Calculated properties

TiSi3C4 [P-4m2, tetragonal] (-2% isotropic strain within the (001) plane) was studied in DFT (r2SCAN), where its computed smallest direct gap equals 1.609 eV.

As measured, unstrained ZnS (zincblende, F-43m) has a band gap of 3.54 eV (300 K, direct). Within GW (G0W0@PBE), zinc-blende ZnS [F-43m, cubic] (+1.5% isotropic strain within the (001) plane) is found to have a computed smallest direct gap of 3.251 eV.